Computed values

crystal  symmetry  system  theory  energy separation from the CBM up to the lowest empty d state in one-shot GW on r2SCAN [eV]
orthorhombic VO (vanadium monoxide)  No. 59  start: r²SCAN  spin-polarised G0W0 from r²SCAN  0.00
triclinic perovskite bismuth nickelate  -  start: r²SCAN  spin-polarised G0W0 from r²SCAN  1.81
NiFeCrO4  Imma  start: r²SCAN  spin-polarised G0W0 from r²SCAN  0.00
VAs2O6  P-31m  start: r²SCAN  spin-polarised G0W0 from r²SCAN  2.56
calcite-type vanadium borate  -  start: r²SCAN  spin-polarised G0W0 from r²SCAN  0.00
rhombohedral Ga2V2S5  No. 160  start: r²SCAN  spin-polarised G0W0 from r²SCAN  1.26
rhombohedral Ni3MnO6  No. 146  start: r²SCAN  spin-polarised G0W0 from r²SCAN  0.00
orthorhombic AlVBO4  No. 62  start: r²SCAN  spin-polarised G0W0 from r²SCAN  0.44